monoclinic In3TiSn2O6 [No. 12], C2/m order with 67% unlike pairs by BEEF-vdW (remark: doubtful) -> spin polarisation near the Fermi level -1.75 %
cubic NaAu3MnTe4 [No. 215] by HSE06 -> spin polarisation near the Fermi level 42.30 %, highest spin magnetic moment among all atomic sites 4.255 μ_B
cubic Mo4GaTe4Se4 [No. 216], -1.5% biaxial strain in the (001) plane by PBEsol (remark: doubtful: the smearing may have much effect on the result) -> spin polarisation near the Fermi level -4.50 %, highest spin magnetic moment among all atomic sites 0.117 μ_B
tetragonal Gd3S2F4 [No. 139], -1.5% uniaxial strain along [001] by PBEsol -> spin polarisation near the Fermi level -97.80 %, highest spin magnetic moment among all atomic sites 6.752 μ_B, strain energy 1.294 meV per atom, axial stress under uniaxial loading (tensile positive) -1.752 GPa
trigonal CoNiCl6 [No. 162] by r²SCAN+rVV10 -> spin polarisation near the Fermi level 99.33 %, highest spin magnetic moment among all atomic sites 1.014 μ_B
Sc4MoIr3 [I4/mmm] by MS1 (remark: doubtful) -> spin polarisation near the Fermi level -43.44 %, highest spin magnetic moment among all atomic sites 1.185 μ_B
cubic NaMoF6 [No. 225] by BLYP -> spin polarisation near the Fermi level 100 %, highest spin magnetic moment among all atomic sites 0.774 μ_B
Cr4ZnGa [P4/nmm] by r²SCAN+rVV10 (remark: not the ground state; doubtful) -> spin polarisation near the Fermi level -0.45 %, highest spin magnetic moment among all atomic sites 2.791 μ_B
trigonal VTiMoS6 [No. 156] by MS0 -> spin polarisation near the Fermi level 4.87 %, highest spin magnetic moment among all atomic sites 1.045 μ_B
rhombohedral MoNi3 [No. 166], on the lattice of MoPd3 by PBEsol (remark: doubtful: two programs disagree under PBEsol) -> spin polarisation near the Fermi level -50.63 %, highest spin magnetic moment among all atomic sites 0.615 μ_B
tetragonal Mn5Fe2Co3 [No. 123], +2% biaxial strain in the (100) plane by SOGGA -> spin polarisation near the Fermi level 77.81 %, highest spin magnetic moment among all atomic sites 2.693 μ_B
rhombohedral Eu3SnZnTe5 [No. 160] by PBEsol -> spin polarisation near the Fermi level 93.13 %, highest spin magnetic moment among all atomic sites 6.849 μ_B
cubic PuIn2 [No. 227] by r²SCAN -> spin polarisation near the Fermi level 69.10 %, Voigt–Reuss–Hill shear modulus 33.13 GPa, VRH-averaged elastic modulus E 83.94 GPa, elastic stiffness c11 106.5 GPa, elastic stiffness c12 36.72 GPa, elastic stiffness c44 32.02 GPa
tetragonal Rb2VBr5 [No. 107], -2.4% uniaxial strain along [001] by LDA -> spin polarisation near the Fermi level 100 %, highest spin magnetic moment among all atomic sites 1.687 μ_B
tetragonal La2Ni3MnGe4 [No. 115] by AM05 (remark: doubtful) -> spin polarisation near the Fermi level 10.46 %
RuRhNi2Cu8 [I4/mmm] by HLE17 (remark: doubtful) -> spin polarisation near the Fermi level -12.41 %
cubic GdSn3 [No. 221] by PBEsol (remark: not the ground state; doubtful) -> spin polarisation near the Fermi level -29.75 %
orthorhombic MnFe3Pd3Ni [No. 25] by vdW-DF-cx -> spin polarisation near the Fermi level -60.02 %, highest spin magnetic moment among all atomic sites 3.521 μ_B
rhombohedral Zn2V3MnO8 [No. 166], +1.5% biaxial strain in the (0001) plane, other dimensions held by r²SCAN -> spin polarisation near the Fermi level 99.85 %, highest spin magnetic moment among all atomic sites 3.950 μ_B
CsRbIrCl4Br2 [I-4m2], +3.6% biaxial strain in the (001) plane by PBEsol -> spin polarisation near the Fermi level -61.85 %, highest spin magnetic moment among all atomic sites 0.516 μ_B, strain energy 3.668 meV per atom, mean biaxial stress (tension positive) 0.529 GPa
rhombohedral Mn2NiMoO6 [No. 146], at 8 GPa by r²SCAN (remark: doubtful: the average over energy may be far from the value at the Fermi level itself, and can even change the other way) -> spin polarisation near the Fermi level -86.86 %
tetragonal VHfS4 [No. 82], spins ferromagnetic by PBEsol -> spin polarisation near the Fermi level 76.49 %, highest spin magnetic moment among all atomic sites 0.870 μ_B
tetragonal SrEuPd4Sn4 [No. 99] by r²SCAN -> spin polarisation near the Fermi level 40.02 %, highest spin magnetic moment among all atomic sites 6.488 μ_B
La2RuScSe6 [Fm-3m], at 1 GPa by PBEsol (remark: doubtful) -> spin polarisation near the Fermi level -11.14 %, highest spin magnetic moment among all atomic sites 0.282 μ_B
tetragonal SrMn3O4 [No. 123], on the lattice of SrCu3O4 by PBEsol (remark: doubtful) -> spin polarisation near the Fermi level -47.53 %
cubic CrPt6Cu [No. 225], at 4 GPa by PBEsol -> spin polarisation near the Fermi level 21.04 %, highest spin magnetic moment among all atomic sites 2.330 μ_B
tetragonal NpNi2Si2 [No. 139], +1.5% biaxial strain in the (110) plane by HSE06 -> spin polarisation near the Fermi level -3.25 %, highest spin magnetic moment among all atomic sites 3.675 μ_B, strain energy -26.86 meV per atom, mean biaxial stress (tension positive) 0.939 GPa
rhombohedral LiPrS2 [No. 166] by PBEsol -> spin polarisation near the Fermi level 100 %, highest spin magnetic moment among all atomic sites 1.891 μ_B
Zr2TaMn3 [P4/mmm], +1.6% uniaxial strain along [001] by PBEsol (remark: doubtful) -> spin polarisation near the Fermi level -30.05 %, highest spin magnetic moment among all atomic sites 0.622 μ_B
tetragonal Y2Co5P2 [No. 123] by PBEsol -> spin polarisation near the Fermi level -30.26 %, Voigt–Reuss–Hill shear modulus 86.02 GPa, VRH-averaged elastic modulus E 215.3 GPa, elastic stiffness c11 264.5 GPa, elastic stiffness c12 76.51 GPa, elastic stiffness c13 99.89 GPa
trigonal CuGeF6 [No. 147] by BEEF-vdW -> spin polarisation near the Fermi level -21.85 %, highest spin magnetic moment among all atomic sites 0.968 μ_B
UMn2Sn2 [I4/mmm] by MS0 (remark: not the ground state) -> spin polarisation near the Fermi level 1.41 %, highest spin magnetic moment among all atomic sites 3.423 μ_B